{"compound": "ScSbS3", "space_group": "No. 11", "method": "r2SCAN+rVV10", "hole mass (harmonic mean over directions) [m_e]": 0.591}
{"compound": "lead titanium oxide Pb2Ti3O8", "space_group": "No. 12", "method": "r2SCAN+rVV10", "hole mass (harmonic mean over directions) [m_e]": 0.635}
{"compound": "SnSiGe2", "space_group": "No. 1", "system": "neutral Si-on-Ge antisite (site 6 of 8), simulation box of 32 atoms", "method": "HSE03", "calculated widest gap near the Fermi level [eV]": 0.516, "calculated gap between filled and empty levels [eV]": 0.516}
{"compound": "diboron trioxide-II", "system": "(010) face, 4.6 Å thick", "method": "GAM", "calculated band gap [eV]": 6.58, "observed": "bulk B2O3 (α, hexagonal, P3121): band gap = 9.0 eV"}